Crystal, Symmetry, Theory, Diffusion Monte Carlo cohesive energy [eV/atom], experiment
Sc3AlO6, R-3, diffusion Monte Carlo on cohesion (with LDA's fixed nodes), 6.91, -
antifluorite sodium oxide, -, diffusion Monte Carlo on cohesion (with LDA's fixed nodes), 3.02, "cohesive energy 881 kJ/mol (atomization energy of the solid, per formula unit)"
monoclinic Ca1 O12 Si4 Sr3, No. 5, diffusion Monte Carlo on cohesion (with LDA's fixed nodes), 6.217, -
tetragonal Br2 K2 O1 Rb2, No. 139, diffusion Monte Carlo on cohesion (with LDA's fixed nodes), 2.96, -
tetragonal Al5 Li1 S8, No. 111, diffusion Monte Carlo on cohesion (with LDA's fixed nodes), 4.43, -
Sr6P3N, R-3, diffusion Monte Carlo on cohesion (with LDA's fixed nodes), 3.56, -
Sr3(BO3)2, R-3c, diffusion Monte Carlo on cohesion (with LDA's fixed nodes), 6.16, -
monoclinic strontium selenite, No. 11, diffusion Monte Carlo on cohesion (with LDA's fixed nodes), 4.54, -